Calculated properties

According to rev-vdW-DF2//r²SCAN+rVV10, SiH3(NEt2) adsorbed on Si(100)-(2×1), with one H on each dimer atom (coverage 0.85 × 10¹⁴ cm⁻², molecular state) (remark: not checked against measurements) has a binding energy to the surface (negative if bound) of -0.43 eV.
At the rev-vdW-DF2 level, C2H4 on Mo(321) (remark: this method missed its lab check) shows a ΔE_ads (negative for stable adsorption) of -1.82 eV and an E_form using CH4 gas and H2 gas as references of 0.54 eV.
According to HSE06-D3//r²SCAN+rVV10, Si2H6 adsorbed on bare α-quartz SiO2(0001), closed by siloxane bridges (coverage 0.70 per nm², intact) (remark: not checked against measurements) has a binding energy to the surface (negative if bound) of -0.35 eV.
At the rev-vdW-DF2//r²SCAN+rVV10 level, Mo(CO)6 adsorbed on bare β-Ga2O3(010) (coverage 0.73 per nm², intact) (remark: not checked against measurements; the surface is metastable, as it has a lower form) shows a binding energy to the surface (negative if bound) of -1.16 eV.